Computed values

Formula & Space group & experiment & Method & Result \\
\hline
YCu2O4 & C2/c & - & r²SCAN+U & ρ_calc 6.11 g/cm^3; energy relative to competing phases -43 meV/atom \\
anticotunnite lithium oxide & - & Li2O (Fm-3m): density = 2 g/cm³ (293 K); Li2O (cubic, Fm-3m): cohesive energy = 4.04 eV per atom (atomization enthalpy at 298 K, thermochemical cycle) & DFT (r2SCAN) & ρ_calc 2.19 g/cm^3; energy relative to competing phases 89 meV/atom; E_coh per atom 3.89 eV/atom \\
Ag2MgSiTe4 & I-42m, no. 121 & - & r²SCAN+rVV10 & ρ_calc 5.25 g/cm^3; energy relative to competing phases 30 meV/atom; E_coh per atom 3.17 eV/atom \\
PbAl2S4 & Cccm, no. 66 & PbAl2S4 (tetragonal): density = 4.05 g/cm³ (X-ray density) & r²SCAN+rVV10 & ρ_calc 4.02 g/cm^3; energy relative to competing phases 13 meV/atom; E_coh per atom 4.39 eV/atom \\
terbium monobromide & R-3m, no. 166 & - & r²SCAN+D4 & ρ_calc 6.43 g/cm^3; energy relative to competing phases 12 meV/atom \\
HgCd2Se3 & Imm2, no. 44 & - & r²SCAN+rVV10 & ρ_calc 6.41 g/cm^3; energy relative to competing phases 12 meV/atom; E_coh per atom 2.47 eV/atom \\
TlZr3N2 & P63/mmc & - & DFT (r2SCAN) & ρ_calc 8.90 g/cm^3; energy relative to competing phases 31 meV/atom; E_coh per atom 6.15 eV/atom; N(EF) 0.49 per eV per atom \\
tetragonal Ba2YCu3O6 & - & density = 6.19 g/cm³ (tetragonal oxygen-defect perovskite, single crystal, X-ray density from cell, single-crystal X-ray diffraction) & r²SCAN+U & ρ_calc 6.12 g/cm^3; energy relative to competing phases -10 meV/atom \\
Ba2SrUO6 & Fm-3m, no. 225 & - & DFT (r2SCAN) & ρ_calc 6.53 g/cm^3; energy relative to competing phases 74 meV/atom; E_coh per atom 6.11 eV/atom \\
ordered MgTe0.75S0.25 & Pmm2, no. 25 & - & r²SCAN+rVV10 & ρ_calc 3.51 g/cm^3; energy relative to competing phases 44 meV/atom; E_coh per atom 3.38 eV/atom \\
Sr2TmTaO6 & P2_1/c, no. 14 & - & DFT (r2SCAN) & ρ_calc 7.46 g/cm^3; energy relative to competing phases -58 meV/atom \\
NaInGeSe4 & P21/c & - & r²SCAN+rVV10 & ρ_calc 4.24 g/cm^3; energy relative to competing phases 53 meV/atom; E_coh per atom 3.31 eV/atom \\
Ag3Se4Cl & C2, no. 5 & - & HSEsol & ρ_calc 5.64 g/cm^3; energy relative to competing phases 63 meV/atom \\
Y3Pd2In3 & P-62m, no. 189 & - & DFT (r2SCAN) & ρ_calc 7.32 g/cm^3; energy relative to competing phases 26 meV/atom; E_coh per atom 4.29 eV/atom; N(EF) 0.52 per eV per atom \\
Pd21Ge8 & I4_1/a, no. 88 & density = 10.92 g/cm³ (Pt8Al21 type) & DFT (r2SCAN) & ρ_calc 10.76 g/cm^3; energy relative to competing phases -3 meV/atom; E_coh per atom 4.51 eV/atom; N(EF) 0.28 per eV per atom \\
Sc5S2 & C2/c & - & DFT (r2SCAN) & ρ_calc 3.38 g/cm^3; energy relative to competing phases 95 meV/atom; E_coh per atom 4.84 eV/atom; N(EF) 0.83 per eV per atom \\
Ni21Ge2B6 & Fm-3m, no. 225 & - & DFT (r2SCAN) & ρ_calc 8.59 g/cm^3; energy relative to competing phases -5 meV/atom; E_coh per atom 5.16 eV/atom; N(EF) 0.56 per eV per atom \\
SrPdAu & Imma, no. 74 & - & DFT (r2SCAN) & ρ_calc 10.12 g/cm^3; E_coh per atom 3.81 eV/atom; N(EF) 0.236 per eV per atom \\
BiScSe3 & P2_1/m, no. 11 & - & r²SCAN+rVV10 & ρ_calc 5.95 g/cm^3; energy relative to competing phases 35 meV/atom; E_coh per atom 4.15 eV/atom \\
PdAg & Pm-3m, no. 221 & - & DFT (r2SCAN) & ρ_calc 11.02 g/cm^3; energy relative to competing phases 45 meV/atom; E_coh per atom 3.52 eV/atom; N(EF) 0.23 per eV per atom \\
CsSbAsS4 & P-1, no. 2 & - & r²SCAN+rVV10 & ρ_calc 4.01 g/cm^3; energy relative to competing phases 0 meV/atom; E_coh per atom 3.30 eV/atom \\
Cu2HgSiTe2S2 & C2 & - & r²SCAN+rVV10 & ρ_calc 6.10 g/cm^3; energy relative to competing phases 69 meV/atom; E_coh per atom 3.40 eV/atom \\
CuV2O6 & P-1 & - & DFT (PBEsol) & ρ_calc 3.81 g/cm^3; energy relative to competing phases -8 meV/atom \\
Cu4Al7 & I4/mmm, no. 139 & - & DFT (r2SCAN) & ρ_calc 4.78 g/cm^3; energy relative to competing phases 115 meV/atom; E_coh per atom 3.80 eV/atom; N(EF) 0.36 per eV per atom \\